First-principles data

A neutral vacant platinum site in Cu₉Pd₂Pt (P4/mmm) (48-atom simulation cell) was studied in r2SCAN meta-GGA, where its average nearest-neighbor outward relaxation at the defect site equals -0.055 Å and its maximum host-atom displacement equals 0.061 Å. A neutral vacant hafnium site (site 3 of 3) in Hf₅N₆Ti (P2/m) (24-atom simulation cell) was studied in r2SCAN meta-GGA, where its average nearest-neighbor outward relaxation at the defect site equals 0.089 Å and its maximum host-atom displacement equals 0.094 Å.